Simulation summary

Q: What does r2SCAN+rVV10 give for the reaction N-H* + Hf(NMe2)4 → N-Hf(NMe2)3* + HNMe2 (Hf(NMe2)4 = tetrakis(dimethylamido)hafnium) on (001)-oriented monoclinic HfO2 with an aminated surface of 3.8 NH2 bridges and 3.8 OH bridges per nm² (1.06 nm² cell) (remark: the slab has a lower form)?
A: The d_TS(H–N) of the bond formed in the reaction is 1.35 angstrom, the d_TS(Hf–N) of the bond formed in the reaction is 2.39 angstrom, the d_TS(N–H) of the bond cleaved in the reaction is 1.25 angstrom and the lower limit on the imaginary-mode wavenumber at the TS is 981 cm^-1.

Q: What does r2SCAN+rVV10 give for the reaction Ge-H* + HfCp(NMe2)3 → Ge-Hf(C5H5)(NMe2)2* + HNMe2 (HfCp(NMe2)3 = (cyclopentadienyl)tris(dimethylamido)hafnium) on H/Si0.5Ge0.5(100)-(2×1) (two H per dimer, one on each atom) (1.22 nm² cell) (remark: one random arrangement of the alloy)?
A: The d_TS(H–N) of the bond formed in the reaction is 1.44 angstrom, the d_TS(Hf–Ge) of the bond formed in the reaction is 4.47 angstrom, the d_TS(Ge–H) of the bond cleaved in the reaction is 1.76 angstrom, the d_TS(Hf–N) of the bond cleaved in the reaction is 2.14 angstrom, the lower limit on the imaginary-mode wavenumber at the TS is 802 cm^-1 and the ZPE(TS) − ZPE(separated reactants) is 0.01 eV.

Q: What does r2SCAN+rVV10 give for the reaction NiCp2 → C10H9Ni* + H* (by C-H scission, with the H going to the surface's N; NiCp2 = bis(cyclopentadienyl)nickel) on TiN(100) (clean surface) (1.16 nm² cell)?
A: The d_TS(H–N) of the bond formed in the reaction is 1.36 angstrom, the d_TS(C–H) of the bond cleaved in the reaction is 1.41 angstrom and the lower limit on the imaginary-mode wavenumber at the TS is 1249 cm^-1.